Computed values

At the DFT (PBEsol) level, the (001) face of Sc1 Zr8 (space group I4/mmm, no. 139) (thickness t = 4.4 Å) shows a surface energy of 1.40 J m⁻². At the DFT (r2SCAN) level, As2 Rb2 V1 (space group Ibam, no. 72) shows a largest local magnetic moment (spin contribution) of 1.435 μ_B. According to DFT (PBEsol), antimony on the phosphorus site in Gd1 Ni1 P1 (space group P6_3/mmc, no. 194) (1 in every 12 substituted) has a unit-cell parameter a of 3.912 angstrom, a cell parameter along the c axis of 15.47 angstrom, an avg. dopant–NN distance (3 neighbors) of 2.433 angstrom and a change in average atomic volume of 2.151 %. According to DFT (r2SCAN), a neutral Ta-on-Ru antisite in TaRu2Pt (space group P4/mmm) (32-atom cell, from the pure elements) has a formation energy E_f of 0.15 eV. According to DFT (PBEsol), the (010) face of C1 V3 (space group Pnma, no. 62) (thickness t = 16.4 Å) has an E_vac − E_F of 4.01 eV. At the hybrid DFT (HSE06) level, the (110) surface of Co3Ga2Al (space group P4/mmm) (6.0 Å film) shows a calculated electronic band gap of 0.00 eV. At the r²SCAN+rVV10 level, Ti substituting for V (site 1 of 2) in VSb2Se4 (space group P-1) (1 in 4) (remark: doubtful: it includes the strain energy of another functional's geometry) shows a ΔE_sub of -0.24 eV. According to DFT (r2SCAN), the (010) face of Bi3 Sb1 Se6 (space group P2_1/m, no. 11) (thickness t = 4.1 Å) has an EA of 3.68 eV. At the DFT (PBEsol) level, neutral silver on the gold site in Ag2 Au1 Mg3 (space group P-3m1, no. 164) (36-atom supercell, referenced to the pure elements) shows a formation energy E_f of 0.78 eV. According to hybrid DFT (HSE06), Pt2AuSn4 (space group R-3m) (remark: doubtful: it includes the strain energy of another functional's geometry) has a formation energy per atom of -0.48 eV atom⁻¹. According to TM, neutral rhodium on the zinc site in Hf2 Mg1 Rh4 Zn1 (space group R-3m, no. 166) (32-site supercell) (remark: doubtful) has a DOS within ~0.4 eV of E_F of 0.374 states/eV per atom. According to r²SCAN+D3(BJ)-ATM+SOC, iodine on the tellurium site in Cd2 S3 Te1 Zn2 (space group R3m, no. 160) (1 in every 4 substituted) has a ΔE_sub of 0.54 eV.